First-principles data

HSE12s predicts that the Ta2NbW5(100) surface (I4/mmm) (4.5-Å-thick slab) has a D(E) averaged from about 0.2 eV below to about 0.2 eV above EF of 0.959 states/eV per atom.

r²SCAN+D3(BJ)-ATM predicts that Pd3Ag4 (Immm) has a D(E) averaged from about 0.2 eV below to about 0.2 eV above EF of 0.324 states/eV per atom.

r2SCAN predicts that CaPdAlSi2 (I-4m2) has a D(E) averaged from about 0.2 eV below to about 0.2 eV above EF of 0.208 states/eV per atom.

r²SCAN+SOC gives PtAg3 (I4/mmm) a D(E) averaged from about 0.2 eV below to about 0.2 eV above EF of 0.291 states/eV per atom and a mean Fermi velocity ⟨vF⟩ of 8.920 10⁵ m/s.

LDA predicts that the MgLaCu(10-10) surface (P-62m) (6.6-Å-thick slab) has a D(E) averaged from about 0.2 eV below to about 0.2 eV above EF of 0.916 states/eV per atom.

r2SCAN gives the Rh2Ni(001) surface (Pmmn) (15.5-Å-thick slab) a D(E) averaged from about 0.2 eV below to about 0.2 eV above EF of 1.211 states/eV per atom, a spin polarization around the Fermi energy of -9.27 % and a largest local spin magnetic moment μ_spin of 0.947 μB.

mBEEF predicts that Ba2Ca3Ag2 (C2/m) has a D(E) averaged from about 0.2 eV below to about 0.2 eV above EF of 0.867 states/eV per atom.

r2SCAN gives the LaNi3Si2(10-10) surface (P6_3/mmc) (3.4-Å-thick slab) a D(E) averaged from about 0.2 eV below to about 0.2 eV above EF of 1.037 states/eV per atom.

HSE12s predicts that the Pt2NiCu3(100) surface (C2/m) (3.9-Å-thick slab) has a D(E) averaged from about 0.2 eV below to about 0.2 eV above EF of 0.494 states/eV per atom.

PBEsol gives Mg3Au2Ag2 (R-3m) a D(E) averaged from about 0.2 eV below to about 0.2 eV above EF of 0.285 states/eV per atom.

HISS gives Ag2CuAl2 (R-3m) a D(E) averaged from about 0.2 eV below to about 0.2 eV above EF of 0.218 states/eV per atom.

TM gives YCuSi (P-6m2) a D(E) averaged from about 0.2 eV below to about 0.2 eV above EF of 0.567 states/eV per atom and a mean Fermi velocity ⟨vF⟩ of 4.521 10⁵ m/s.

r2SCAN predicts that Hf2MnIn (P4/mmm) has a D(E) averaged from about 0.2 eV below to about 0.2 eV above EF of 0.318 states/eV per atom and a mean Fermi velocity ⟨vF⟩ of 3.356 10⁵ m/s.

r²SCAN+D3(BJ) gives a sheet of HfZrVS6 (R3) (2 layers) a D(E) averaged from about 0.2 eV below to about 0.2 eV above EF of 0.356 states/eV per atom, a spin polarization around the Fermi energy of 99.07 % and a largest local spin magnetic moment μ_spin of 1.164 μB.

LDA gives a thin (001)-oriented layer of NiSi (ca. 11 Å thick, outermost nickel exchanged for platinum) a D(E) averaged from about 0.2 eV below to about 0.2 eV above EF of 0.331 states/eV per atom.

TM predicts that a thin (001)-oriented layer of Ni3P (roughly 10 angstroms thick) has a D(E) averaged from about 0.2 eV below to about 0.2 eV above EF of 0.611 states/eV per atom.

LDA gives the Ti3Sb(101) surface (I4/mcm) (9.3-Å-thick slab) a D(E) averaged from about 0.2 eV below to about 0.2 eV above EF of 1.173 states/eV per atom.

LDA predicts that TiCo (Cmcm) has a D(E) averaged from about 0.2 eV below to about 0.2 eV above EF of 0.586 states/eV per atom.

HSE06 predicts that the Sc3Pd7(100) surface (C2/m) (7.0-Å-thick slab) (remark: doubtful) has a D(E) averaged from about 0.2 eV below to about 0.2 eV above EF of 0.411 states/eV per atom.

r2SCAN gives Hf4TiN4 (I4/m) a D(E) averaged from about 0.2 eV below to about 0.2 eV above EF of 0.435 states/eV per atom.

r2SCAN predicts that the BaMg2AuSi(100) surface (I4mm) (9.1-Å-thick slab) has a D(E) averaged from about 0.2 eV below to about 0.2 eV above EF of 0.459 states/eV per atom.

vdW-DF predicts that the CrIr(101) surface (P4/mmm) (10.7-Å-thick slab) (remark: doubtful) has a D(E) averaged from about 0.2 eV below to about 0.2 eV above EF of 1.050 states/eV per atom, a spin polarization around the Fermi energy of 3.51 % and a largest local spin magnetic moment μ_spin of 1.393 μB.

PBEsol predicts that the Y3Fe2B2N3(100) surface (I4/mmm) (5.1-Å-thick slab) has a D(E) averaged from about 0.2 eV below to about 0.2 eV above EF of 0.539 states/eV per atom, a spin polarization around the Fermi energy of -12.61 % and a largest local spin magnetic moment μ_spin of 2.051 μB.

HSE12s predicts that the BaCaZn(110) surface (P4/nmm) (5.4-Å-thick slab) has a D(E) averaged from about 0.2 eV below to about 0.2 eV above EF of 0.986 states/eV per atom.

PBEsol gives a thin (11-20)-oriented layer of V2AlC (ca. 7 Å thick, in the ordered crystal's own setting, outermost Al sites occupied by Si) a D(E) averaged from about 0.2 eV below to about 0.2 eV above EF of 0.659 states/eV per atom.

HSE06+D3(BJ) gives a sheet of NbSn2S6 (P-31m) (2 layers) a D(E) averaged from about 0.2 eV below to about 0.2 eV above EF of 0.160 states/eV per atom.

PBEsol gives the Hf3Si2(100) surface (P4/mbm) (17.4-Å-thick slab) a D(E) averaged from about 0.2 eV below to about 0.2 eV above EF of 0.768 states/eV per atom.

PBEsol predicts that the (11-20) surface of Pt2NiAgAl6 (P3m1) (6.3 Å film) has a D(E) averaged from about 0.2 eV below to about 0.2 eV above EF of 0.402 states/eV per atom.

PBEsol gives the ordered TiTa0.5Nb1.5(010) surface (P-1) (5.3-Å-thick slab) a D(E) averaged from about 0.2 eV below to about 0.2 eV above EF of 1.772 states/eV per atom.

HISS predicts that the Au12Ge(001) surface (Im-3) (7.7-Å-thick slab) has a D(E) averaged from about 0.2 eV below to about 0.2 eV above EF of 0.288 states/eV per atom.

HSE03+SOC predicts that a thin (100)-oriented layer of Sc3SiN (ca. 9 Å thick, in the ordered crystal's own setting, outermost Sc sites occupied by Lu) has a D(E) averaged from about 0.2 eV below to about 0.2 eV above EF of 0.698 states/eV per atom.

r2SCAN predicts that the Zr3ZnO(110) surface (Cmcm) (12.9-Å-thick slab) has a D(E) averaged from about 0.2 eV below to about 0.2 eV above EF of 0.763 states/eV per atom.